Within hybrid DFT (HSE06), copper atom replacing zirconium in a free-standing 1T-ZrS2 monolayer (remark: r2SCAN+rVV10 and HSE06 give different structures; such sites, shapes and spins missed their lab check) is found to have a dNN(Cu–S), q = -2 of 2.43 Å and a Bader charge of the Cu atom in charge state -2 of 0.81 e.
Within DD-RSH-CAM, the Cu_i defect in 2H-tungsten(IV) sulfide (remark: this charge state isn't settled) is found to have a minimum Cu–S interatomic distance in charge state +1 of 2.15 Å, a minimum Cu–S interatomic distance in charge state 0 of 2.42 Å and a minimum Cu–S interatomic distance in charge state -1 of 2.40 Å.
Within DD-RSH-CAM, the Cu_i defect in 1T-hafnium(IV) sulfide in P-3m1 (remark: this charge state isn't settled) is found to have a minimum Cu–S interatomic distance in charge state +1 of 2.26 Å and a minimum Cu–S interatomic distance in charge state 0 of 2.27 Å.